Simulation summary

With the study of a defect (r²SCAN+rVV10, against HSE06's band edges), we obtain for Mn on In's site in InAl2As3 in Cc a defect's formation energy in mid-gap, under the growth that favours it of 0.48 eV and a defect's formation energy in mid-gap on its cheapest site, under the growth that favours it of 0.48 eV.